Compound & Space group & Method & Remark & E_form [eV per atom] & experiment \\
\hline
Sc4Pd4SnPb & P4/m & rVV10 & doubtful: it includes the strain energy of another functional's geometry & -0.8 & - \\
elpasolite cesium sodium lanthanum bromide & Fm-3m, cubic & GGA-PBEsol & - & -2.0 & - \\
CdAs2 (cadmium diarsenide) & Pna21, orthorhombic & GGA-PBEsol & - & 0.0 & CdAs2 (I4122): formation enthalpy -4.2 kcal/mol (298 K) \\
ordered Hf0.5Zr0.5AsS & Imm2, orthorhombic & MACE-MPA-0 (machine-learned potential) & - & -1.2 & - \\
AlMgSrSi3 & P3m1, trigonal & PET-MAD-S 1.6 (machine-learned potential) & - & -0.1 & - \\
Ag5AuY6 & P2/m, monoclinic & HSE & doubtful: it includes the strain energy of another functional's geometry & -0.4 & - \\
AuFeLa3 & C2/m, monoclinic & r2SCAN+rVV10 & doubtful: it includes the strain energy of another functional's geometry & -0.2 & - \\
Ni3W4 & Cm, monoclinic & r2SCAN+rVV10 & doubtful: it includes the strain energy of another functional's geometry & 0.3 & - \\